Simulation summary

formula  space group  case  method  result
ordered Cd₀.₈Hg₀.₂O  C2/m, #12  -  DFT-r2SCAN  lattice constant a 11.12 Å; lattice constant b 3.349 Å; lattice constant c 8.217 Å
P₂Rh₅Y₂  P4/mmm, #123  Se_P center, 1 in 8  DFT-r2SCAN  lattice constant a 4.108 Å; lattice constant c 8.682 Å; mean distance from the doped site to its 5 nearest neighbours 2.518 Å; change in volume per atom 1.520 %